According to MACE-MPA-0 (machine-learned potential), intermetallic V$_3$Co$_2$Pt (P4/mmm, No. 123) has a Hill shear modulus of 82.01 GPa, an aggregate Young's modulus Y (VRH) of 216.3 GPa, a C$_{11}$ of 353.1 GPa, a C$_{12}$ of 91.94 GPa, a C$_{13}$ of 152.8 GPa and a C$_{33}$ of 289.8 GPa.
According to HSE06 hybrid DFT, CaInAlSe4 (I-4) has a calculated electronic band gap of 3.28 eV.
According to r2SCAN meta-GGA, the lanthanum nickel carbide LaNi$_2$C$_4$ (I4$_1$/amd, No. 141) has a calculated electronic band gap of 0.00 eV.
At the HSE06 hybrid DFT level, the hafnium cobalt nickel silicide Hf$_3$CoNi$_2$Si$_3$ (P3m1, No. 156) (+4.5% uniaxial strain along [0001]) shows a density of states N(E) averaged over approximately E$_F$ ± 0.2 eV of 0.451 states/eV per atom.
According to r2SCAN meta-GGA, La2PbZrO6 (R3) has a median optical excitation energy of 7.377 eV.
According to AM05, intermetallic CoIrPt$_4$ (Cmmm, No. 65) (remark: doubtful: it includes the strain energy of another functional's geometry) has a ΔE$_f$ of -0.01 eV per atom.
At the DFT (PBEsol) level, γ-tungsten trioxide (+4.5% shear strain between [010] and [001]) shows an electron band mass of 0.40 m_0. In experiments on unstrained WO3 (P21/c), the electron mass is 0.9 m_e (298 K, approximate value).
At the PET-OMat-S (machine-learned potential) level, intermetallic FeCoNi$_2$ (I4/mmm, No. 139) shows a lowest optical-branch frequency at the BZ center (negative for an imaginary mode) of 188.1 cm-1.